Calculated properties

Ba3SrMg2P4 (space group Cm) by HSE06 (remark: doubtful: it includes the strain energy of another functional's geometry) -> energy of mixing ΔE_mix (reference states: Ba2MgP2 and Sr2MgP2, both in space group Cmc21) -7.458 meV atom⁻¹